formula	space group	functional	density [g/cm³]	mean distance to the nearest neighbour [Å]	lattice constant a [Å]	lattice constant c [Å]	mean distance from the Zn site to its 6 nearest neighbours [Å]
PbZnSSe	P3m1	PBE	5.480	2.551	3.954	8.587	3.090